Computed values

When KAgZrF₆ (space group P312, no. 149) (at 10 GPa) is calculated with HSE12+SOC, the calculated smallest direct gap is 5.784 eV.